{"compound": "substitutional Ni on Ti sites at the (011) twin boundary of C54-TiSi2", "system": "solute coverage of one atom per 1.13 nm², a < b < c setting", "method": "RPBE", "remark": "not checked against measurements", "E_seg at the most stable segregation site, relative to a substitutional site in bulk TiSi2 (negative if bound) [eV]": -0.07}